{"compound": "BSe", "system": "2D form, two layers, turned 180°, Se over B", "method": "HSE06+D3", "E_vac − E_VBM [eV]": 6.0}
{"compound": "GaSe", "system": "2D form", "method": "LDA", "E_vac − E_VBM [eV]": 6.0}
{"compound": "WSTe", "system": "2D form, two layers, parallel, S over W", "method": "LDA", "remark": "doubtful", "E_vac − E_VBM [eV]": 3.4}
{"compound": "ZrSeHI", "system": "2D form, two layers, parallel, Se over H", "method": "vdW-DF-cx", "remark": "doubtful", "E_vac − E_VBM [eV]": 2.8}
{"compound": "Sc₂Se₃", "system": "2D form, two layers, parallel, Se over Se", "method": "rev-vdW-DF2", "E_vac − E_VBM [eV]": 6.4}
{"compound": "SiP", "system": "2D form, two layers, parallel, P over Si", "method": "rVV10", "E_vac − E_VBM [eV]": 5.6}
{"compound": "NbS₂H", "system": "2D form", "method": "HSE03", "E_vac − E_VBM [eV]": 7.1}